Calculated properties

According to ωB97M-V//ωB97X-D3(BJ), the gas-phase dissociation Ru(allyl)Cl(CO)3⁺ → RuCl(CO)3⁺ + allyl (remark: not checked against measurements) has a dissociation energy at 0 K of 2.19 eV.
At the transition-state theory on optB88-vdW//r²SCAN+rVV10 level, HfCl4 adsorbed on a full inhibitor layer of aniline (bound by aniline → C6H6N* + ½ H2; 4.5 per nm²) on bare TiN(100) (1.78 nm² cell, gas at 10 Pa) (remark: not checked against measurements; with estimated vibrations) shows a log10 of the equilibrium fractional coverage by the intact molecule, ignoring reactions (250 °C) of -9.3.
According to RPBE//r²SCAN+rVV10, the etch step *AlF + HF(g) → *AlF-F + H (on 1 O) (HF splitting its H-F bond) on amorphous Al₂O₃ with 7.2 × 10¹⁴ F atoms/cm² (at a site with one Al that starts bonded to F at 1.78, O at 1.80, O at 1.88, O at 1.88 and O at 1.88 Å, 1.11 nm² cell) (remark: not checked against measurements; a lower path may exist; a surface atom is also pulled from its site; one patch of a glass that a learned potential made; one site of one small amorphous model; the surface is metastable, as it has a lower form) has an activation barrier (from the adsorbed state) of 0.49 eV, a transition-state energy (relative to the separated reactants) of -0.13 eV and a reverse barrier of 1.13 eV.
According to r²SCAN+SOC + Boltzmann transport with a constant mean free path, NbTe4 (P4/mcc) (r2SCAN structure) (remark: not checked against measurements; without dispersion, so weakly bound layers or chains may lie too far apart) has a transverse orbital magnetoresistance Δρ/ρ (averaged over three axes, with field times mean free path at 100 T nm) of 1.2 %, a transverse orbital magnetoresistance Δρ/ρ (averaged over three axes, with field times mean free path at 1000 T nm) of 37 %, a longitudinal orbital magnetoresistance Δρ/ρ (averaged over three axes, with field times mean free path at 100 T nm) of 0.69 % and a longitudinal orbital magnetoresistance Δρ/ρ (averaged over three axes, with field times mean free path at 1000 T nm) of 23 %.
At the PBE0-D3(BJ) level, the gas-phase reaction GaMe → Ga + Me (remark: not checked against measurements) shows a bond dissociation enthalpy at 298 K of 255.9 kJ/mol and a reaction entropy at 298 K and 1 bar of 112 J/(mol K).
According to LAK on r²SCAN geometries, an O atom (bonded to 2 In, 1 Ga and 1 Zn; 3.40 Å from the defect) at interstitial H (charge -1; as a hydroxyl; nearest metals Ga at 2.4 Å, Zn at 2.7 Å, Ga at 2.8 Å, Zn at 2.8 Å and Zn at 3.0 Å) in amorphous mixed oxide of indium, gallium and zinc in the atomic proportions 3:1:1 (remark: such values missed their lab check; a learned potential made the glass; it may ionize in a larger cell; metals trap two of the electrons, and in HSE06 such forms are almost never as stable as charge +1; includes a lasting rearrangement of the glass) has a quadrupole coupling C_Q of ¹⁷O of 3.06 MHz.
At the r²SCAN-D4/SMD//B3LYP-D4 level, the aqueous cleavage of the Si-H bond of Si(OH)-H on an edge of a ten-atom cage cut from silicon and capped with H, as on a (100) face (a cluster model of silicon) by HF (3 additional explicit water molecules, 1 M etchant, associative mechanism) (remark: this method missed its lab check; the change with temperature is unreliable) shows a log10 of the Eyring rate per bond in s⁻¹ (80 °C, 1 mol/L of etchant) of 4.1.
According to r²SCAN+rVV10//rev-vdW-DF2, Ru(10-11) with adsorbed cyclo-C(CHCH)CH(O)CHCHCHCH (remark: the same calculation in rev-vdW-DF2 missed its lab check) has a formation energy (against CH4(g), H2O(g) and H2(g)) of 6.69 eV.
According to scalar-relativistic ωB97M-V, an isolated pair of neutral Nb and Tl atoms (lowest electronic state found, spin-unrestricted) (remark: unlike r2SCAN's) has a net number of unpaired spins (1.3 Å apart) of 2, a net number of unpaired spins (1.4 Å apart) of 2 and a net number of unpaired spins (1.5 Å apart) of 2.
According to r²SCAN+rVV10, a Se_N center in hexagonal BN has a distance from the Se atom to its nearest neighbour, B (charge +1) of 1.92 Å, a displacement of the Se atom from the lattice site (charge +1) of 1.00 Å, a distance from the Se atom to its nearest neighbour, B (charge 0) of 1.95 Å, a displacement of the Se atom from the lattice site (charge 0) of 1.16 Å, a distance from the Se atom to its nearest neighbour, B (charge -1) of 2.02 Å and a displacement of the Se atom from the lattice site (charge -1) of 1.30 Å.
According to HSE06 (relaxed in HSE06), O-site vacancy in a low-density amorphous InGaZnO₄ model (5.53 g/cm³) (site mean) (remark: a learned potential made the glass; probably too shallow; leaves out levels buried in the valence band, so may be too shallow; some of its traps are shallow in r2SCAN, and may ionise in a larger cell) has a filled Kohn-Sham defect level relative to the conduction band minimum (charge 0) of -1.45 eV.
According to HSE06 ΔSCF on r²SCAN geometries, an In atom (with a share of the trapped electrons; neighbours O at 2.09, 2.12 and 2.19 Å; nearest metal Ga at 2.48 Å; 2.64 Å from the defect) at interstitial H (charge -1; as a hydroxyl; nearest metals Ga at 2.3 Å, Ga at 2.4 Å, In at 2.6 Å, Ga at 2.8 Å and Ga at 3.0 Å) in a-InGaO (In:Ga = 1:5) (remark: not checked against measurements; a learned potential made the glass; metals trap two of the electrons, and in HSE06 such forms are almost never as stable as charge +1; without the cell's charged background, about 0.2 eV higher per unit of positive charge) has a core-level In 3d binding-energy shift (relative to its element's mean in the defect-free film) of -0.28 eV.